DFT results

| Compound | System | Method | Remark | log10 of the equilibrium site occupancy (fraction of sites) by the intact molecule at 400 °C, neglecting reactions |
|---|---|---|---|---|
| amorphous Al2O3 with 7.2 OH/nm² | MoO2Cl2 adsorbed on a full inhibitor layer of 2,2,6,6-tetramethyl-3,5-heptanedione (enol) (bound by Hthd + OH* → C11H19O2* + H2O; 1.8 per nm²), less one molecule per cell,, at a gas pressure of 10 Pa, in a 1.11 nm² simulation cell | transition-state theory on rev-vdW-DF2//r²SCAN+rVV10 | not checked against measurements; one patch of a glass that a learned potential made; the slab has a lower form; with estimated vibrations | -2.6 |